Calculated properties

## HfZrO4 (Cmmm), Ta on Hf's site
HSE06 hybrid DFT results
remark: a further charge may be stable; this method missed its lab check
highest stable defect charge state: 1 e

## cubic diamond (C), Mg_i
DD-RSH-CAM results
remark: the carriers may be the host's own; a lower state may be missing; a further charge may be stable; this method missed its lab check
highest stable defect charge state: 2 e
lowest value of q among the stable charge states: 0.00 e

## zinc blende BP, Zr_B
DD-RSH-CAM results
remark: this method missed its lab check
highest stable defect charge state: 1 e
lowest value of q among the stable charge states: 0.00 e

## 2H-WSe2 (P63/mmc), interstitial N
DD-RSH-CAM results
remark: a lower state may be missing; this method missed its lab check
highest stable defect charge state: 1 e
lowest value of q among the stable charge states: -1 e

## zinc-blende AlP (F-43m), Sb on Al's site
HSE06 hybrid DFT results
highest stable defect charge state: 2 e
lowest value of q among the stable charge states: 0.00 e

## 3C-SiC, Li_i
DD-RSH-CAM results
remark: a lower state may be missing; this method missed its lab check
highest stable defect charge state: 1 e
lowest value of q among the stable charge states: 0.00 e

## CdI2-type HfS2, Na_i
r2SCAN+rVV10 with HSE06 band edges results
remark: a lower state may be missing
highest stable defect charge state: 1 e
lowest value of q among the stable charge states: 0.00 e

## β-Ga2O3 (C2/m), Be_Ga, on the 4i site with 4 O neighbours at a mean 1.85 Å
HSE06 hybrid DFT results
remark: a charge may not be stable; not checked against measurements
highest stable defect charge state: 3 e

## alpha-Al2O3 (R-3c), Li on Al's site
r2SCAN with HSE06 band edges results
remark: a further charge may be stable
highest stable defect charge state: 0.00 e
lowest value of q among the stable charge states: -2 e

## Al7ScN8 (Cm), P_Sc, an ordered alloy
r2SCAN with HSE06 band edges results
remark: a further charge may be stable
highest stable defect charge state: 2 e
lowest value of q among the stable charge states: 0.00 e

## zinc-blende GeSi (F-43m), Ni on Si's site
DD-RSH-CAM results
remark: a further charge may be stable; this method missed its lab check
highest stable defect charge state: 0.00 e

## alpha-GeSe (Pnma), Li on Ge's site
r2SCAN+rVV10 with HSE06 band edges results
remark: this method missed its lab check
highest stable defect charge state: 0.00 e
lowest value of q among the stable charge states: -1 e

## cubic GaSb, Co_Ga
DD-RSH-CAM results
remark: a further charge may be stable; this method missed its lab check
highest stable defect charge state: 0.00 e
lowest value of q among the stable charge states: -1 e

## diamond-cubic Ge (Fd-3m), Re on Ge's site
r2SCAN with HSE06 band edges results
remark: a further charge may be stable; this method missed its lab check
highest stable defect charge state: 0.00 e
lowest value of q among the stable charge states: -1 e

## FeSi-type RuSi (P213), As_i
DD-RSH-CAM results
remark: a lower state may be missing; the guest may have taken a host atom's site; this method missed its lab check
highest stable defect charge state: 1 e
lowest value of q among the stable charge states: 0.00 e

## Dy2O3 (Ia-3), B_O
r2SCAN with HSE06 band edges results
remark: a further charge may be stable
highest stable defect charge state: 5 e

## bixbyite Y2O3, Mg_Y, on the 24d site with 6 O neighbours at a mean 2.28 Å
HSE06 hybrid DFT results
remark: a charge may not be stable; not checked against measurements
highest stable defect charge state: 3 e

## rutile SnO2, Cd_Sn
r2SCAN with HSE06 band edges results
remark: a further charge may be stable
highest stable defect charge state: 0.00 e
lowest value of q among the stable charge states: -2 e

## tellurantimony (Sb2Te3), F_i
HSE06 hybrid DFT results
remark: a lower state may be missing; this method missed its lab check
highest stable defect charge state: 0.00 e
lowest value of q among the stable charge states: -1 e

## diamond cubic Si (Fd-3m), interstitial F
DD-RSH-CAM results
remark: a lower state may be missing; this method missed its lab check
highest stable defect charge state: 1 e
lowest value of q among the stable charge states: -1 e

## cubic BAs, Cl_As
DD-RSH-CAM results
highest stable defect charge state: 2 e
lowest value of q among the stable charge states: 0.00 e

## monoclinic ZrO2 (P21/c), F_i
DD-RSH-CAM results
remark: a lower state may be missing; the guest may have taken a host atom's site; a further charge may be stable; this method missed its lab check
highest stable defect charge state: 3 e

## monoclinic As2Se3, Ge_Se, on the 4e site with 2 As neighbours at a mean 2.43 Å
HSE06 hybrid DFT results
highest stable defect charge state: 2 e
lowest value of q among the stable charge states: -2 e

## ZnInGaO4 (R3m), B on Ga's site
HSE06 hybrid DFT results
remark: the carriers may be the host's own; a charge may not be stable
highest stable defect charge state: 2 e